First-principles data

Crystal & Method & Remark & log10 k at 100 °C (high-pressure limit, k in cm³ molecule⁻¹ s⁻¹) & log10 k at 200 °C (high-pressure limit, k in cm³ molecule⁻¹ s⁻¹) & log10 k at 300 °C (high-pressure limit, k in cm³ molecule⁻¹ s⁻¹) & log10 k at 400 °C (high-pressure limit, k in cm³ molecule⁻¹ s⁻¹) \\
\hline
reaction of HfCl4 with HCOOH to form Hf(HCOO)Cl3 and HCl in the gas phase & transition-state theory with Eckart tunneling on r2SCAN-D4//ωB97X-D3(BJ) & the same calculation in ωB97M-V missed its lab check on rates & -14.9 & -14.7 & -14.4 & -14.3 \\
gas-phase abstraction pathway from MoO2F2 + CH3 to MoO2F + CH3F & transition-state theory with Eckart tunneling on r2SCAN-D4//ωB97X-D3(BJ) & not checked against measurements & -25.5 & -22.6 & -20.8 & -19.6 \\